With DFT (r2SCAN), we obtain for Sn₂GeAsP₂ (space group Fmm2) a DOS(E_F) (with SOC) of 0.25 per eV per atom.
With DFT (r2SCAN), we obtain for MnPtZn4 (space group Cmmm) a DOS(E_F) (with SOC) of 0.27 per eV per atom and an E_coh with spin-orbit coupling of 2.67 eV atom⁻¹.
Calculations on Mn2Pt5Si (space group Pbam) with DFT (r2SCAN) yield a DOS(E_F) (with SOC) of 0.19 per eV per atom and an E_coh with spin-orbit coupling of 5.24 eV atom⁻¹.
Calculations on MgMnSbO6 (space group P-31c) with r²SCAN+U yield a DOS(E_F) (with SOC) of 0.48 per eV per atom.
Calculations on Ta3NbOs2 (space group Cmmm) with DFT (r2SCAN) yield a DOS(E_F) (with SOC) of 0.29 per eV per atom and an E_coh with spin-orbit coupling of 7.81 eV atom⁻¹.
With DFT (r2SCAN), we obtain for AcCrOTe₂ (space group C2/m) a DOS(E_F) (with SOC) of 0.14 per eV per atom.
With DFT (r2SCAN), we obtain for Ti₂MoIr (space group P4/mmm) a DOS(E_F) (with SOC) of 0.63 per eV per atom.
Calculations on SrPtAuBi2 (space group P21/m) with r²SCAN+rVV10 yield a DOS(E_F) (with SOC) of 0.46 per eV per atom.
Calculations on SrSb₅ (space group C2/m) with r²SCAN+rVV10 yield a DOS(E_F) (with SOC) of 0.38 per eV per atom.
With DFT (r2SCAN), we obtain for WFe₃ (space group P4/mmm) a DOS(E_F) (with SOC) of 0.52 per eV per atom and an E_coh with spin-orbit coupling of 5.25 eV atom⁻¹.
Calculations on BaCa₃Ir (space group Pm-3m) with DFT (r2SCAN) yield a DOS(E_F) (with SOC) of 0.49 per eV per atom.
With DFT (r2SCAN), we obtain for HfZrNi₁₀ (space group Pmmm) a DOS(E_F) (with SOC) of 0.79 per eV per atom and an E_coh with spin-orbit coupling of 5.04 eV atom⁻¹.
Calculations on HfIr2Au (space group P4/mmm) with DFT (r2SCAN) yield a DOS(E_F) (with SOC) of 0.78 per eV per atom.
Calculations on La₂MgPd₄Sb₃ (space group P-4m2) with DFT (r2SCAN) yield a DOS(E_F) (with SOC) of 0.48 per eV per atom.
Calculations on Sr₂Au₃Sn (space group Imm2) with DFT (r2SCAN) yield a DOS(E_F) (with SOC) of 0.52 per eV per atom.
Calculations on YAg₂Sn₃Se₆ (space group C2/m) with r²SCAN+rVV10 yield a DOS(E_F) (with SOC) of 0.31 per eV per atom.
Calculations on CoPtSnO₆ (space group P4₂nm) with r²SCAN+U yield a DOS(E_F) (with SOC) of 0.24 per eV per atom.
With DFT (r2SCAN), we obtain for Ta₅Pt (space group C2/m) a DOS(E_F) (with SOC) of 0.60 per eV per atom and an E_coh with spin-orbit coupling of 7.42 eV atom⁻¹.
With DFT (r2SCAN), we obtain for Hf₂BiSb (space group P4mm) a DOS(E_F) (with SOC) of 0.59 per eV per atom.
Calculations on HfCo5Al4 (space group P4/mmm) with DFT (r2SCAN) yield a DOS(E_F) (with SOC) of 0.26 per eV per atom and an E_coh with spin-orbit coupling of 4.82 eV atom⁻¹.
Calculations on TaNbMn₂ (space group P4/mmm) with DFT (r2SCAN) yield a DOS(E_F) (with SOC) of 0.26 per eV per atom and an E_coh with spin-orbit coupling of 5.14 eV atom⁻¹.
Calculations on BaIr₂Ge₂ (space group I4/mmm) with DFT (r2SCAN) yield a DOS(E_F) (with SOC) of 0.21 per eV per atom.
Calculations on WMo₃Te₂S₆ (space group P-6m2) with r²SCAN+rVV10 yield a DOS(E_F) (with SOC) of 0.07 per eV per atom.
With DFT (r2SCAN), we obtain for Y₅Ag₂Bi (space group I4/mcm) a DOS(E_F) (with SOC) of 0.91 per eV per atom.